La2Zn2Si3 (Cmcm); DFT (r2SCAN); σ_abs/V for a small spherical nanoparticle in water at λ = 400–700 nm 15 μm²/μm³; σ_abs/V for a small spherical nanoparticle in water at λ = 700–1350 nm 5.0 μm²/μm³
Al2 Ir1 Pd1 Sr1 (P4/nmm, tetragonal); DFT (r2SCAN) (remark: metallic, and in good metals electrons carry most of the heat); B/G 3.99; longitudinal wave speed cL 4.30 km s⁻¹; vt 1.86 km s⁻¹; average elastic wave velocity vm 2.10 km s⁻¹; TD 233 K; theoretical minimum κL 0.62 W m-1 K-1
Cu6 Ga2 Zn1 (C2/m, monoclinic); DFT (r2SCAN); nearest-neighbour Cu–Ga distance 2.50 Å; nearest-neighbour Cu–Zn distance 2.56 Å
Br5 Rb2 Tl3 (C2/m, monoclinic); r2SCAN+rVV10; energy separation between the two highest valence bands 0.02 eV
La2 S1 Se2 (Cmc21, orthorhombic); hybrid DFT (HSE06); calculated Eg^dir 1.82 eV; bandgap calculated with spin–orbit coupling (SOC) 1.52 eV
Pd1 Te4 V1 (Cm, monoclinic); r2SCAN+rVV10; shear modulus μ 16.1 GPa; elastic modulus 42.0 GPa; Poisson's ratio ν 0.31; ρ_calc 7.20 g/cc; modulus of hydrostatic compression 31.1 GPa; AU 3.3
Ga4 La1 Pd1 Ru2 (R-3m, rhombohedral); DFT (r2SCAN); 4d orbital population per Pd atom (occupied states) 9.2; occupied Pd 4d band center relative to the Fermi level -3.88 eV; 4s orbital population per Ga atom (occupied states) 1.1; occupied Ga 4s band center relative to the Fermi level -6.78 eV; 4p orbital population per Ga atom (occupied states) 2.0; occupied Ga 4p band center relative to the Fermi level -3.36 eV
Au2 Sn1 Sr8 (C2/m, monoclinic); DFT (r2SCAN); cell volume per atom 39.0 Å³/atom
Mo1 Zr1 (P4/nmm, tetragonal); DFT (r2SCAN); color coordinate L* 82; color coordinate a* -1; b* (CIELAB color) 3; colour coordinate C* (CIELAB) 3
O41 Sr7 Te12 V4 (P-1, triclinic); DFT (r2SCAN); stiffness matrix element C24 -11.0 GPa; stiffness matrix element C25 -5.7 GPa; stiffness matrix element C26 1.4 GPa; stiffness matrix element C34 -5.8 GPa; stiffness matrix element C35 -3.2 GPa; stiffness matrix element C36 -1.3 GPa
As4 Ba2 Fe2 O1 Ti2 (I4/mmm, tetragonal); DFT (r2SCAN); D(EF) 0.38 per eV per atom
Sr2Pd3As3 (Immm); DFT (r2SCAN); plasma frequency 3.21 eV; Fermi velocity vF (rms) 5.12 ×10⁵ m/s; ρ0λ product 26.8 ×10⁻¹⁶ Ω m²; lowest plasma frequency ωp 2.49 eV; ħω_p (max) 3.67 eV; product of resistivity and electron mean free path along the most favourable axis 20.8 ×10⁻¹⁶ Ω m²